Calculated properties

ScNbSi4 (I4/mmm), neutral Sc vacancy, 24-atom cell, from the pure elements / GGA-PBE (remark: doubtful: it includes the strain energy of another functional's geometry) / formation energy: 2.63 eV